| crystal | symmetry | system | theory | remark | highest-frequency Γ mode without LO–TO splitting [cm^-1] |
|---|---|---|---|---|---|
| FePt2 | Immm | - | EAM (force field) | doubtful: it relaxed to a cell whose proportions differ from the given one's by over 8%; without LO-TO splitting | 207 |
| Sc6AlN7 | Immm | +0.8% biaxial strain in the (001) plane | HSE | without LO-TO splitting | 725 |
| double perovskite NaLa2TaO6 | - | +0.75% shear strain between [010] and [100] | HSE | without LO-TO splitting | 750 |
| CMo2 | P-3m1 | +1.5% biaxial strain in the (10-10) plane, other dimensions held | PET-OMAD-S (machine-learned potential) | without LO-TO splitting | 621 |
| Hg4SSeTe2 | I-42m | -1.2% uniaxial strain along [110] | BEEF-vdW | without LO-TO splitting | 204 |
| Y3Ga2InN6 | C2/m | - | PET-MAD-S 1.6 (machine-learned potential) | without LO-TO splitting | 670 |
| Sc2S | P-3m1 | +3.6% uniaxial strain along [1-100], other dimensions held | HSE | without LO-TO splitting | 328 |
| K2Mg3SnP4 | C222 | - | r²SCAN | without LO-TO splitting | 367 |